Simulation summary

Q: What does r2SCAN give for vanadium boride (V3B4) in Immm, #71?
A: The highest phonon energy is 110 meV.

Q: What does r2SCAN give for YbCu4Al8 in I4/mmm (remark: without LO-TO splitting)?
A: The highest zone-center phonon is 393 cm-1.